DFT results

| Formula | Symmetry | System | Functional | Remark | Result |
|---|---|---|---|---|---|
| GeSi2O6 | C222, No. 21 | - | DFT (r2SCAN) | - | mean atomic volume 14.5 Å³ per atom |
| hafnium zirconate | Pc, No. 7 | - | DFT-PBE | doubtful | direction-averaged hole mass mh (harmonic mean) 2.573 m_0 |
| Mg4TiSiO8 | F-43m | - | DFT-PBEsol | - | static k value 9.1 |
| SnGeSi | Cm | -0.8% biaxial strain in the (001) plane | DFT-PBE | - | mean atomic volume 26.0 Å³ per atom |